Simulation summary

Within PET-OMat-S+D3(BJ) (machine-learned potential), Cs2MnH3F3 (space group Fmm2) is found to have a bulk modulus of 15 GPa.

Within r2SCAN+SOC, a (111)-oriented slab of ThTl3 intermetallic (film thickness ~11 Å) (remark: doubtful) is found to have a density of states within about 0.2 eV of the Fermi level of 0.392 states/eV per atom.

Within PBE, the (0001) facet of ilmenite-type zinc tin trioxide (19.1 Å slab) is found to have a surface energy of 0.3 J/m².

Within PBEsol, a (100)-oriented slab of iron diarsenide (about 10 Å thick, with phosphorus in place of the outermost arsenic) is found to have a work function of 4.9 eV.

Ga3PAsSb (space group Cm) was studied in PET-OMAD-S (machine-learned potential), where its lowest optical phonon at the zone centre (negative if imaginary) equals 65.07 cm⁻¹.

The (010) facet of tantalum(V) oxide (space group Cmmm) (13.0 Å slab) was studied in PBEsol, where its surface energy equals 0.8 J/m².

cementite-type Pd3P was studied in r2SCAN+D3(BJ)-ATM, where its density of states within about 0.4 eV of the Fermi level equals 0.347 states/eV per atom.

A V(N)⁰ center in r-boron nitride (50-atom supercell, N-rich conditions) was studied in rVV10, where its formation energy equals 7.8 eV.

Within PBEsol, Si2GeSn (space group P3m1) is found to have a density of states within about 0.4 eV of the Fermi level of 0.097 states/eV per atom.

A (001)-oriented slab of MoPt intermetallic (~10 Å thick ({10-10} of the parent hexagonal lattice), outermost Pt replaced by Ge) was studied in vdW-DF-cx, where its work function equals 4.6 eV.

Within r²SCAN, Ba2AlTaO6 (space group Fm-3m) is found to have a formation energy of -3.3 eV per atom.

Within PBE, the (100) facet of CaBe2Ge2-type LaNi2As2 (8.5 Å slab) is found to have a mean distance to the nearest neighbour of 2.485 Å, a distance between the film's outermost nuclei of 6.976 Å and a shortest distance between two atoms of 2.344 Å.